DFT (r2SCAN) gives Sr4ON2 [P2/m] a formation energy of -1.32 eV per atom.
DFT (r2SCAN) predicts that Al₅CaP₃ [P2₁/m] has a formation energy of -0.61 eV per atom.
derived from diffusion Monte Carlo on cohesion (with LDA's fixed nodes) and from the RPA on formation and cohesion (on r2SCAN's orbitals) gives B₆Sb [R-3m] a shortfall of the RPA's cohesive energy of 0.36 eV per atom.
DFT (r2SCAN) gives Mg2MnAl3 [Pmna] a net magnetic moment of 0.00 μB per atom.
r2SCAN+U predicts that Li2Fe3O5 [C2/m] has a largest atomic moment of 3.89 μB, a magnetisation of 0.00 T and a lead of parallel spins over the best other order of -103 meV per magnetic atom.
r2SCAN+D4 gives Bi₂Po₂S [R-3m] a density of 8.64 g/cm³ and an energy above competing phases of -7 meV/atom.
hybrid DFT (HSE06) predicts that CuCsS [Cmcm] has a computed band gap of 2.62 eV.
DFT (r2SCAN) gives the (102) face of Al₄Co₈Fe₃Zr [I4/mmm] a work function of 4.54 eV.